indium gallium zinc oxide (ZnInGaO4) (R3m), platinum-on-zinc substitution (PtZn), ordered cell, q = +2, 2 unpaired spins, no phonon-electron scattering, n_def = 1e20 cm⁻³, isotropic average / PBEsol (partly with r2SCAN force constants) + T-matrix and Boltzmann transport (remark: the same calculation in r2SCAN missed its lab check on dopants that give free carriers; leaves out scattering by the defect's spin or reorientation; the real, disordered material conducts heat much less well) / κ_lat at 300 K with the defects modeled as pure mass disorder: 17.8 W/(m·K)